Computed values

A Ru_{Mo} center in rhombohedral molybdenum diboride (site fraction 1/8) was studied in TM, where its density of electronic states g(E) within roughly 0.4 eV on either side of the Fermi level equals 0.288 states/eV per atom.
Within DFT (r2SCAN), a Se_{N} center (site 2 of 5) in TiZrHf3N5 [R3m] (site fraction 1/20) is found to have a density of electronic states g(E) within roughly 0.4 eV on either side of the Fermi level of 0.329 states/eV per atom.
Sc6Sb2As3Te [C2/m] was studied in optB88-vdW, where its density of electronic states g(E) within roughly 0.4 eV on either side of the Fermi level equals 0.311 states/eV per atom.
Within r2SCAN+rVV10, a neutral Mn-on-Ge antisite in Mn6Ge2P [P-62m] (27-atom cell) is found to have a density of electronic states g(E) within roughly 0.4 eV on either side of the Fermi level of 0.435 states/eV per atom, a spin polarisation near the Fermi level of -44.25 %, a cell spin magnetic moment of 58.92 μ_B and a largest atomic spin magnetic moment of 3.878 μ_B.
Within MS-B86bl, a neutral C vacancy in Si3CSn2 [Cm] (36-atom cell) is found to have a density of electronic states g(E) within roughly 0.4 eV on either side of the Fermi level of 0.146 states/eV per atom.
Within HISS, a neutral O interstitial in NbPt8 [I4/mmm] (27-atom cell) is found to have a density of electronic states g(E) within roughly 0.4 eV on either side of the Fermi level of 0.530 states/eV per atom.
Within DFT (r2SCAN), a neutral V_{Ge} center in GaCo3Ge2 [P6/mmm] (36-atom host supercell) is found to have a density of electronic states g(E) within roughly 0.4 eV on either side of the Fermi level of 0.620 states/eV per atom, a spin polarisation near the Fermi level of -31.00 % and a largest atomic spin magnetic moment of 1.489 μ_B.
A Ni_{Pt} center (next to 10 Pt and 2 Sc) in Pt7Sc [Fm-3m] (site fraction 1/28) was studied in HISS, where its density of electronic states g(E) within roughly 0.4 eV on either side of the Fermi level equals 0.661 states/eV per atom.
An Al_{Ga} center (site 1 of 3) in Ga4AuPt3Sr2 [C222] (site fraction 1/12) was studied in BEEF-vdW, where its density of electronic states g(E) within roughly 0.4 eV on either side of the Fermi level equals 0.488 states/eV per atom.
Zn substituting for Ni (site 1 of 4) in ScMn3Ni8 [P3m1] (1 in 24) was studied in DFT (r2SCAN), where its density of electronic states g(E) within roughly 0.4 eV on either side of the Fermi level equals 0.774 states/eV per atom, its spin polarisation near the Fermi level equals -47.23 %, its cell spin magnetic moment equals 46.53 μ_B and its largest atomic spin magnetic moment equals 4.023 μ_B.
A Zr_{Sc} center (4-fold site) in Sc8CS4 [R-3m] (12.5% Zr substitution) was studied in hybrid DFT (HSE06), where its density of electronic states g(E) within roughly 0.4 eV on either side of the Fermi level equals 0.409 states/eV per atom.
A neutral Zr_{i} center in Sn2AlZr5 [C2/c] (32-atom host supercell) was studied in DFT (PBEsol), where its density of electronic states g(E) within roughly 0.4 eV on either side of the Fermi level equals 0.826 states/eV per atom.
Ni7Ti6 [R-3m] was studied in DFT (LDA), where its density of electronic states g(E) within roughly 0.4 eV on either side of the Fermi level equals 1.161 states/eV per atom.
Within hybrid DFT (HSE06), a Ge_{Al} center (site 2 of 7) in Al7Cu3Ni4 [Amm2] (14.3% Ge substitution) is found to have a density of electronic states g(E) within roughly 0.4 eV on either side of the Fermi level of 0.200 states/eV per atom.
Within DFT (PBEsol), a neutral O_{i} center in V5B2Ge [I4/mcm] (32-atom host supercell) is found to have a density of electronic states g(E) within roughly 0.4 eV on either side of the Fermi level of 0.458 states/eV per atom.
Within optB88-vdW, an Ag_{Pt} center (next to 8 Al, 1 Cu, 4 Ni and 1 Pt) in Al6CuNi3Pt2 [Cm] (site fraction 1/6) is found to have a density of electronic states g(E) within roughly 0.4 eV on either side of the Fermi level of 0.289 states/eV per atom.
CuSc2Si3 [Fmmm] was studied in r2SCAN+SOC, where its density of electronic states g(E) within roughly 0.4 eV on either side of the Fermi level equals 0.328 states/eV per atom.
AlPt5Hf [P4/mmm] was studied in r2SCAN+SOC, where its density of electronic states g(E) within roughly 0.4 eV on either side of the Fermi level equals 0.349 states/eV per atom.
Within hybrid DFT (HSE06), Al5Co2Ti [I4/mmm] is found to have a density of electronic states g(E) within roughly 0.4 eV on either side of the Fermi level of 0.278 states/eV per atom.
Within rev-vdW-DF2, a Ru_{Rh} center in GaRh2V [P4/mmm] (site fraction 1/16) (remark: doubtful: the result may owe much to the strain of another method's geometry) is found to have a density of electronic states g(E) within roughly 0.4 eV on either side of the Fermi level of 0.661 states/eV per atom.
A two-dimensional (2D) nanosheet of VTe5 was studied in DFT (LDA), where its density of electronic states g(E) within roughly 0.4 eV on either side of the Fermi level equals 0.414 states/eV per atom, its spin polarisation near the Fermi level equals 49.45 % and its largest atomic spin magnetic moment equals 1.543 μ_B.
Within SG4, a neutral He_{i} center in InYb [Pm-3m] (32-atom host supercell) (remark: doubtful) is found to have a density of electronic states g(E) within roughly 0.4 eV on either side of the Fermi level of 0.453 states/eV per atom.
Al5Cr2Hf [C2/m] was studied in HSEsol+SOC, where its density of electronic states g(E) within roughly 0.4 eV on either side of the Fermi level equals 0.350 states/eV per atom.
Sb substituting for Ge (site 3 of 5) in Ge5Si2C [Pm] (1 in 20) was studied in hybrid DFT (HSE06), where its density of electronic states g(E) within roughly 0.4 eV on either side of the Fermi level equals 0.069 states/eV per atom.
Within rev-vdW-DF2, a neutral V_{Pd} center (next to 8 Pd and 4 Zr) in GaPd6Zr [P4/mmm] (32-atom host supercell) is found to have a density of electronic states g(E) within roughly 0.4 eV on either side of the Fermi level of 0.459 states/eV per atom.
Within HSE06+D3(BJ), a neutral Hf vacancy (site 2 of 4) in Hf4SSe3Te4 [Pm] (24-atom cell) (remark: doubtful: the cell, or its vacuum, may be too small for this result) is found to have a density of electronic states g(E) within roughly 0.4 eV on either side of the Fermi level of 0.222 states/eV per atom.
Sn2Pd9Fe [P4/mmm] was studied in DFT (PBEsol), where its density of electronic states g(E) within roughly 0.4 eV on either side of the Fermi level equals 0.651 states/eV per atom, its spin polarisation near the Fermi level equals -14.94 % and its largest atomic spin magnetic moment equals 3.393 μ_B.
Sb substituting for Sn (site 2 of 2) in NbPd12Sn3 [P4/mmm] (1 in 6) was studied in OFR2, where its density of electronic states g(E) within roughly 0.4 eV on either side of the Fermi level equals 0.427 states/eV per atom.
CoCrGe [P63/mmc] was studied in r2SCAN+rVV10, where its density of electronic states g(E) within roughly 0.4 eV on either side of the Fermi level equals 0.562 states/eV per atom, its spin polarisation near the Fermi level equals 22.93 % and its largest atomic spin magnetic moment equals 2.842 μ_B.
Within DFT (r2SCAN), SnTi4SiN2 [P-6m2] is found to have a density of electronic states g(E) within roughly 0.4 eV on either side of the Fermi level of 0.549 states/eV per atom.
A Zn_{Ga} center in GaMo2TiC2 [P63/mmc] (site fraction 1/8) was studied in DFT (PBEsol), where its density of electronic states g(E) within roughly 0.4 eV on either side of the Fermi level equals 0.413 states/eV per atom.
A Pb_{Ge} center in dinickel germanide (Ni2Ge) [P63/mmc] (site fraction 1/12) was studied in DFT (r2SCAN), where its density of electronic states g(E) within roughly 0.4 eV on either side of the Fermi level equals 0.555 states/eV per atom.